Calculated properties

Task: estimate the vdW-DF3-opt1 result for FeAlGe (space group P42/mmc).
Answer: density of states within about 0.2 eV of the Fermi energy 0.629 states/eV per atom, shear modulus (VRH average) 80.70 GPa, E$_{VRH}$ 203.9 GPa, relative energy E$_{rel}$ (reference: P4/nmm structure) 89.47 meV atom⁻¹, ν (Hill average) 0.263 and aggregate compressional wave velocity V$_P$ 6.488 km s⁻¹

Task: estimate the PBEsol result for potassium azide (space group R$\bar{3}$m, rhombohedral).
Answer: total (electronic + ionic) dielectric constant 4.5
Measurements on KN3 (I4/mcm) find a static permittivity of 6.9.

Q: What does PET-MAD-S 1.6+D3(BJ) (machine-learned potential) give for CsRbLi2SSe (space group Amm2)?
A: The lowest ω$_{opt}$(Γ) (< 0 if imaginary) is -104.5 1/cm.

Task: estimate the PBEsol+SOC result for MnCr6Ga6 (space group Immm).
Answer: magnetization M 0.33 Bohr magnetons per atom

Q: What does r²SCAN give for Pd$_2$TiO$_6$ (space group P$\bar{3}$1m, trigonal)?
A: The m$_e$* is 0.67 m_0.

Q: What does PBEsol+DMFT give for Sn$_2$NbSe$_3$S$_3$ (space group R3, rhombohedral)?
A: The largest paramagnetic-state d-shell local moment at long times is 0.136 Bohr magnetons, the largest instantaneous d-shell magnetic moment is 1.669 Bohr magnetons and the quasiparticle mass renormalization is 1.065.

Q: What does r²SCAN give for ordered PtIn$_{0.75}$Ga$_{0.25}$ (space group I4/mmm, tetragonal) (remark: without LO-TO splitting)?
A: The ω$_{max}$(Γ) is 183 1/cm.

Task: estimate the PBEsol result for In$_2$Pd$_4$LuMg (space group R$\bar{3}$m, rhombohedral) (+0.75% [0001] uniaxial strain).
Answer: density of states within about 0.2 eV of the Fermi energy 0.372 states/eV per atom, strain energy 0.497 meV atom⁻¹ and σ$_{uniaxial}$ (tensile > 0) 1.169 GPa